1. Te_S defect in a free-standing 1T-HfS2 monolayer: dielectric-dependent range-separated hybrid r2SCAN (remark: depends on the cell's size; one charge is never the lowest in HSE06 (negative U); a charge is only barely stable; such values missed their lab check) transition level ε(+/0) measured from the VBM 0.57 eV, transition level ε(+/0) measured down from the CBM 2.48 eV, vacuum-aligned ε(+1/0) -6.92 eV
2. Cl2 adsorbed on F-terminated Si(100)-(2×1) with one F per dimer atom, associative (non-dissociative) adsorption at 0.85 nm⁻²: r2SCAN+rVV10 (remark: at best metastable, as a reacted form is lower in r2SCAN+rVV10) E_def(surface) 0.01 eV, adsorbate contribution to the deformation energy 0.00 eV, interaction energy of the deformed adsorbate and surface -0.23 eV, non-local dispersion part of the adsorption energy -0.14 eV, zero-point vibrational energy difference upon adsorption 0.02 eV, maximum harmonic frequency of the adsorbate 553 cm^-1
3. Ir dissolved interstitially in a-SiCN:H with 39% H, Fermi level at the middle of the band gap: PBEsol on r2SCAN geometries (remark: not checked against measurements; the glass is a bond-switching model) energetically favoured charge state 0.00 e
4. the reaction CH3CH2CH3* → CH3CH2CH2* + H* on Rh(111): optB88-vdW//rev-vdW-DF2 (remark: the same calculation in rev-vdW-DF2 missed its lab check) activation energy from the adsorbed reactant 0.72 eV, transition-state energy referenced to the vapour-phase reactant 0.22 eV
5. freestanding HfO2 membrane with (100) faces and 7 cation layers, derived from the tetragonal P42/nmc polymorph, Miller indices referred to a 3.6 × 3.6 × 5.2 Å cell, clean surface: r2SCAN+rVV10 (remark: not checked against measurements) mean d(M–O_3c) at the surface 2.14 Å, average Bader charge of 3-fold coordinated surface O -1.32 e
6. elementary step IrF* → Ir* + F* on Ir(211) in the presence of 11.0 preadsorbed O* per nm², A = 1.09 nm²: harmonic transition-state theory on rev-vdW-DF2 (remark: this method missed its lab check on clean surfaces' barriers; the layer rearranges into a higher form than its reference, and a lower one may exist; an adsorbed state may be short-lived; the barrier may be too high, as the path starts above the reactants' lowest state; the search may have missed a lower arrangement of the layer) log10(k_rev/s⁻¹) at 300 °C, per site at unit coverages 9.6
7. Mo(110) with 0.9×10¹⁴ Cl/cm² on its terrace, etch step *MoCl3 + *Cl → MoCl4(g) (the Mo is an adatom, and takes Cl from the terrace), cell area 1.12 nm²: r2SCAN+rVV10 (remark: not checked against measurements; the open-shell product is less sure) desorption energy of the gaseous product from its lowest adsorbed form found 5.91 eV
8. first transition state in the aqueous cleavage of the Si-N bond of Si(NHSiH3)2(OH)-NHSiH3 (a cluster model of silicon nitride) by water (helped by NH4⁺), 3 further explicit waters, etchant at 1 mol/L, associative path; at this point: Si-O forms and H transfer: ωB97M-V/SMD//B3LYP-D4 Wiberg index of the scissile Si–N bond to the leaving group 0.77, intrinsic atomic orbital (IAO) charge on the Si center 1.78 e, leaving N atom charge (IAO) -1.20 e, Si-O Wiberg bond order (forming bond) 0.18
9. Ce-alloyed polar Pca2₁ ZrO2 with Ce on 6.25% of cation sites, epitaxial constraint: polar phase (001), biaxial strain -3%, orientation of lowest energy for this phase, 1 SQS, Zr30Ce2O64: HSE06 on r2SCAN+rVV10 geometries (remark: not checked against measurements) calculated electronic band gap (counting any defect levels) 4.13 eV
10. 4H-SiC, substitutional titanium impurity at the silicon site, minimum-energy configuration at every charge state: DFT-HSE06 (remark: not checked against measurements) relaxation volume in charge state 0 5.1 Å^3, formation energy sensitivity to equibiaxial tensile strain in the (001) plane for the defect with charge 0, ∂E_form/∂ε -166 meV/%, dE_f/dε (uniaxial stress ∥ [100], tensile ε > 0, q = 0) -65 meV/%
11. gas-phase dissociative ionization e⁻ + Hf(MeCp)(NMe2) → Hf(MeCp) + NMe2⁺ + 2 e⁻: r2SCAN-D4//ωB97X-D3(BJ) (remark: not checked against measurements; a ground state's spin is unsure; the ion is taken intact, though it has a lower isomer) 0 K thermochemical limit for the reaction 12.36 eV
12. gas-phase reaction SbH2(NHtBu) → SbH + tBuNH2: r2SCAN-D4//PBE0-D3(BJ) (remark: not checked against measurements) reaction enthalpy at 298 K 67.7 kJ/mol
13. Al incorporated on an interfacial Ni lattice site in a commensurate NiAl(110)/Ru(0001) heterostructure, one antisite atom per 0.93 nm², matched at 8:15 surface cells, rotated by 30°, Ru strained by -0.2% and -2.2%: DFT-r2SCAN (remark: not checked against measurements; an idealized interface, with no sites tried inside the Ru; the conductor would break within itself first) antisite free-surface segregation energy, NiAl fracture surface vs bulk NiAl substitutional site (negative if favourable) -1.21 eV
14. reaction Al(Me-amd)(CH3)2* → Al(Me-amd)(CH3)* + CH3* on Ru(0001), Me-amd: N,N'-dimethylacetamidinate: r2SCAN+rVV10//rev-vdW-DF2 (remark: this method puts whole depositions too far uphill; a bond is so stretched that an adsorbate may be little more than its pieces) reaction energy with each species adsorbed separately -0.49 eV
15. otherwise H-covered GaN(0001), with one Mg atom in the nearest like top site that isn't bonded to the site, reaction CH3* + H* → CH4(g) (recombinative desorption) at two neighbouring top atoms (Ga-CH3 and Ga-H), H on three top atoms in four, 1.05 nm² cell: RPBE//r2SCAN+rVV10 (remark: not checked against measurements; the surface rearranged as it relaxed) energy required to desorb the gaseous product -0.18 eV
16. zinc-blende GaAs [F-43m], Er on Ga's site, neutral, 1e20 defects/cm³: PBEsol (partly with r2SCAN force constants) + T-matrix and Boltzmann transport (remark: the same calculation in r2SCAN missed its lab check; from a small supercell, whose images affect the defect strongly) kL (T = 300 K, boundary scattering length 20 nm) 4.64 W/m-K, kL (T = 300 K, boundary scattering length 100 nm) 8.10 W/m-K, kL (T = 300 K, boundary scattering length 1000 nm) 12.0 W/m-K